Calculated properties

crystal & symmetry & system & method & remark & result & measured \\
\hline
chalcostibite CuSbS$_2$ & - & chromium dopant on a copper site (CrCu), 1 in 8 & PBEsol & doubtful: the moment doesn't fit the electron count, so bands are partly filled on this k-mesh & net spin magnetisation per cell 4.778 μ_B; largest single-site spin moment (m$_{max}$) 3.311 μ_B & - \\
TiRu6Si5 & C2/m & neutral Si vacancy (site 3 of 3), 36-atom cell & PBEsol & - & DOS near E$_F$ (about ±0.4 eV) 0.245 states/eV per atom & - \\
Mo$_2$V$_3$ZrN$_6$ & P3m1, trigonal & neutral zirconium vacancy defect (Va$_{\mathrm{Zr}}$), 48-atom cell, from the pure elements & TM & doubtful: it includes the strain energy of another functional's geometry & ΔE$_f$ 2.44 eV & - \\
Lu$_2$Si$_2$O$_7$ & P4$_3$2$_1$2, tetragonal & - & r2SCAN & - & ΔH$_f$ -3.48 eV atom⁻¹ & - \\
Zn$_6$MgS$_7$ & R3m, rhombohedral & nitrogen dopant on a sulfur site (NS) (site 7 of 7), 1 in 21 & LDA & - & computed widest DOS gap near the Fermi level E$_F$ 2.244 eV; computed HOMO-LUMO energy gap ΔE$_{HL}$ 0.000 eV & - \\
InGa3N3As & Cm & P substituting for N (next to 3 Ga and 1 In), 1 in 12 & r2SCAN+SOC & doubtful: it includes the strain energy of another functional's geometry & substitutional energy -0.23 eV & - \\
Zn$_4$Ag$_3$Pt & P4/mmm, tetragonal & (110) surface, 10.2 Å film & PBEsol & - & work function Φ 4.68 eV & - \\
BeZn3SeTe3 & Cm & - & r2SCAN & - & bulk modulus B 55 GPa & - \\
Ga$_4$N$_3$P & R3m, rhombohedral & neutral phosphorus vacancy defect (VP), 32-atom cell & r2SCAN & - & DOS near E$_F$ (about ±0.4 eV) 0.119 states/eV per atom & - \\
Sb$_3$AsSe$_6$ & P2$_1$/m, monoclinic & freestanding sheet, 2 layers & r2SCAN+D3(BJ) & - & conduction-band effective mass 0.22 m₀ & - \\
LaNbO4 & I41/a & Al substituting for Nb, 1 in 8 & PBEsol & - & net spin magnetisation per cell 2 μ_B; largest single-site spin moment (m$_{max}$) 0.313 μ_B & - \\
InZnScMg & F$\bar{4}$3m, cubic & (110) surface, 12.0 Å film & LDA & doubtful & DOS near E$_F$ (about ±0.2 eV) 0.484 states/eV per atom & - \\
ThCr2Si2-type Co$_2$NpSi$_2$ & - & - & PBEsol & not the ground state & a-axis lattice constant 3.805 Å; unit cell dimension c 9.723 Å & a = 3.877, c = 9.732 Å (ThCr2Si2 type) \\
Sc$_3$S$_4$ & P$\bar{1}$, triclinic & phosphorus dopant on a sulfur site (PS) (4-fold site), 1 in 16 & rVV10 & - & DOS near E$_F$ (about ±0.4 eV) 0.284 states/eV per atom & - \\
Zr$_3$Hf$_5$Ti & P$\bar{6}$2m, hexagonal & - & HSE06 & - & ΔH$_f$ 0.06 eV atom⁻¹ & - \\
Bi$_2$NiF$_8$ & - & freestanding sheet & LDA+U & - & largest single-site spin moment (m$_{max}$) 1.757 μ_B & - \\
CuFr$_2$F$_6$ & Fm$\bar{3}$m, cubic & neutral interstitial oxygen (O$_{\mathrm{i}}$), 36-atom cell & r2SCAN+rVV10 & - & spin polarization near E$_F$ 99.52 %; net spin magnetisation per cell 2 μ_B; largest single-site spin moment (m$_{max}$) 2.210 μ_B & - \\
Zn$_2$AuTi & Fm$\bar{3}$m, cubic & - & PET-OMAD-S (machine-learned potential) & - & lowest Γ-point phonon frequency excluding acoustic modes (imaginary reported as negative) 124.7 cm-1 & - \\
PtFeHf$_4$ & P4/mcc, tetragonal & (101) surface, 6.3 Å film & r2SCAN+rVV10 & - & DOS near E$_F$ (about ±0.2 eV) 0.967 states/eV per atom & - \\
BiSc$_6$Se$_3$ & P2$_1$/m, monoclinic & (010) surface, 5.8 Å film & PBEsol & - & mean nearest-neighbour distance 2.699 Å; extent of the slab's atomic coordinates along the surface normal 5.271 Å; minimum distance between any two atoms 2.551 Å & - \\
Zn$_2$Cd$_2$S$_3$Se & P3m1, trigonal & neutral interstitial xenon (Xe$_{\mathrm{i}}$), 32-atom cell & HSE06@PBE & - & computed widest DOS gap near the Fermi level E$_F$ 0.986 eV; computed HOMO-LUMO energy gap ΔE$_{HL}$ 0.986 eV & - \\
Hf4Co7Si6 & Im-3m & Au substituting for Co (6-fold site), 1 in 14 & r2SCAN & - & substitutional energy 1.07 eV & - \\
GaZr$_2$C & R$\bar{3}$m, rhombohedral & (11$\bar{2}$0) surface, 9.9 Å film & OFR2 & - & work function Φ 3.20 eV & - \\
Pt$_5$Ba$_2$Si & I4mm, tetragonal & lead dopant on a silicon site (PbSi), 1 in 4 & r2SCAN+rVV10 & - & substitutional energy 1.95 eV & - \\